Task: estimate the PBEsol result for the neutral point defect V_O (next to 1 Hf and 1 Zr) in Hf₃ZrO₈ in I4̄2m, tetragonal (supercell size: 24 atoms, reference: pure elements) (remark: doubtful: it includes the strain energy of another functional's geometry).
Answer: formation energy 6.23 eV

Q: What does HSE06@PBE give for the neutral point defect Pb_Sn in BaPbSn₂O₆ in Amm2, orthorhombic (30-atom host supercell)?
A: The calculated widest gap near the Fermi level is 2.205 eV and the calculated gap between filled and empty levels is 2.205 eV.